{"compound": "Mg₃S₂Se", "space_group": "Cm", "method": "r2SCAN meta-GGA", "Mg-site bond length averaged over the 4 nearest neighbours [Å]": 2.490}
{"compound": "Mg₃GeO₄", "space_group": "Cm", "method": "rev-vdW-DF2", "Mg-site bond length averaged over the 4 nearest neighbours [Å]": 2.098}
{"compound": "PbMg₅S₂Se₄", "space_group": "Cm", "method": "DFT (PBEsol)", "Mg-site bond length averaged over the 4 nearest neighbours [Å]": 2.539}
{"compound": "Mg2Zn2STe3", "space_group": "Pm", "method": "DFT (PBEsol)", "Mg-site bond length averaged over the 4 nearest neighbours [Å]": 2.691}
{"compound": "MgSnO₂", "space_group": "Pm", "method": "rev-vdW-DF2", "Mg-site bond length averaged over the 4 nearest neighbours [Å]": 2.030}
{"compound": "ordered MgSe₀.₄Te₀.₆", "space_group": "Cm", "method": "DFT (PBE)", "Mg-site bond length averaged over the 4 nearest neighbours [Å]": 2.730}
{"compound": "HgMg₇S₆Se₂", "space_group": "Cm", "method": "DFT (PBE)", "Mg-site bond length averaged over the 4 nearest neighbours [Å]": 2.502}
{"compound": "Li₄Mg₂SiGeO₈", "space_group": "Pm", "method": "DFT (PBEsol)", "Mg-site bond length averaged over the 4 nearest neighbours [Å]": 1.979}
{"compound": "Mg₆STe₅", "space_group": "Cm", "method": "DFT (PBE)", "Mg-site bond length averaged over the 4 nearest neighbours [Å]": 2.762}
{"compound": "MgV₂O₆", "space_group": "C2/m", "method": "DFT (PBEsol)", "Mg-site bond length averaged over the 4 nearest neighbours [Å]": 2.101}
{"compound": "Mg₂Zn₂Se₃Te", "space_group": "Pm", "method": "DFT (PBEsol)", "Mg-site bond length averaged over the 4 nearest neighbours [Å]": 2.588}
{"compound": "CdMg₅O₆", "space_group": "Cm", "method": "DFT (PBEsol)", "Mg-site bond length averaged over the 4 nearest neighbours [Å]": 1.987}